When Al2SeSCl2 in Pm is calculated with B3LYP, the theoretical energy gap is 5.2 eV.
When ScZrCoZn in P4mm (+3% shear strain between [001] and [100]) is calculated with WC, the electronic density of states near the Fermi level (within about 0.2 eV) is 0.781 states/eV per atom, the average Fermi velocity is 2.571 10⁵ m/s, the spin polarisation of the electronic states near the Fermi level is 0.08 % and the maximum atom-resolved spin moment is 0.808 μ_B.
When In4AlGaN6 (indium aluminum gallium nitride) in Pm (+2% uniaxial deformation along [100]) is calculated with HSE06 hybrid DFT, the lattice parameter a is 6.010 Å, the b-axis lattice constant is 3.355 Å, the c lattice constant is 8.285 Å, the mass density is 6.362 g cm⁻³, the mean nearest-neighbor separation is 2.018 Å and the shortest N nearest-neighbour distance is 1.904 Å.
When Al2PSb in Pmc21 (-1.2% uniaxial strain along [001]) is calculated with r2SCAN+D3(BJ)-ATM, the theoretical E_g (direct) is 1.172 eV.
We ran r2SCAN meta-GGA on CaHgO2 (calcium mercury oxide) in R-3m and found that its incompressibility is 76 GPa.
We ran r2SCAN+SOC on Mo3GaC2 (molybdenum gallium carbide) in P63/mmc and found that its electronic density of states near the Fermi level (within about 0.4 eV) is 0.651 states/eV per atom.
We ran TPSS on NaAsTe2 in R3m and found that its directional harmonic mean hole mass ⟨1/m_h*⟩⁻¹ is 0.584 mₑ.
When YAgS2 (yttrium silver sulfide) in P-421m is calculated with DD-r2SCANH, the theoretical E_g (direct) is 2.533 eV.